First-principles data

Q: What does r²SCAN give for La₃CoInS₇(10-10) surface [P6₃, no. 173] (top layer a half layer of Co, then S)?
A: The computed surface band gap is 0.59 eV.

Task: estimate the r²SCAN result for Rb₂LiGaF₆(11-20) surface [R-3m, no. 166] (top layer 2 F, then Rb₂LiGaF₂).
Answer: computed surface band gap 6.95 eV

Q: What does r²SCAN give for the (100) surface of Ga4As3P [P-43m] (ending in half a plane of As over 2 Ga)?
A: The computed surface band gap is 1.28 eV.

Q: What does r²SCAN give for Ho₂ZnS₄(001) surface [Pnma, no. 62] (top layer Zn, then a half layer of S, S and 4 Ho) (remark: 4f levels left out)?
A: The computed surface band gap is 2.55 eV.

Task: estimate the r²SCAN+rVV10 result for NaAu(CN₃S₂)₂·3H₂O(100) surface [P-1, no. 2] (top layer HO (out of NSHO₂), then 2 H (out of N₂H₂), 2 N (out of N₂H₂), NSO (out of NSHO₂) and N).
Answer: computed surface band gap 2.10 eV

Q: What does r²SCAN give for alpha-Zn₂V₂O₇(11-1) surface (top layer O, then O and ZnO)?
A: The computed surface band gap is 2.80 eV.

Q: What does r²SCAN+rVV10 give for the (11-1) surface of K3BP2 [C2/c] (ending in K over P)?
A: The computed surface band gap is 1.98 eV.

Task: estimate the r²SCAN result for Mn₂Fe(CN)₆(11-20) surface [P-31m, no. 162] (top layer N (out of C₂N), then a half layer of C, 2 N, 2 C (out of C₂N) and Mn₂Fe).
Answer: computed surface band gap 2.67 eV

Task: estimate the r²SCAN result for scheelite-type KReO₄(101) surface (top layer O, then O, Re and O).
Answer: computed surface band gap 4.13 eV

Q: What does r²SCAN+rVV10 give for MgInBr₃(101) surface [Pnma, no. 62] (top layer In, then Br, In, 2 Br and Mg)?
A: The computed surface band gap is 1.73 eV.

Q: What does r²SCAN+rVV10 give for the (101) surface of Ba2HgS3 [Pnma] (ending in Hg over 2 S)?
A: The computed surface band gap is 1.52 eV.

Task: estimate the r²SCAN result for Ga₂GeSe(110) surface [I-42d, no. 122] (top layer Ga, then GeSe).
Answer: computed surface band gap 0.84 eV